When interstitial H (charge 0; as H on metal; nearest metals Zn at 1.7 Å, Zn at 1.7 Å, Ga at 2.8 Å, In at 3.1 Å and In at 3.2 Å) in a-InGaZnO₄ (cooling rate 3 K/ps) is calculated with LAK on r2SCAN geometries (remark: not checked against measurements; a learned potential made the glass; the structure isn't a minimum in HSE06; this form is never the stable one in HSE06), the rms width of the whole ESR spectrum from In, Ga and H hyperfine coupling is 15.9 mT, the standard deviation of the complete electron paramagnetic resonance line shape from hyperfine coupling to all indium, gallium and hydrogen nuclei but the single largest contributor is 10.4 mT and the unpaired-spin participation ratio relative to the cell size (about 170 atoms) is 0.045.